DFT results

We ran SevenNet-l3i5 (machine-learned potential) on Hg$_2$Mn$_2$STe$_3$ (space group R3m, rhombohedral) (remark: not the ground state) and found that its formation energy is -0.17 eV per atom.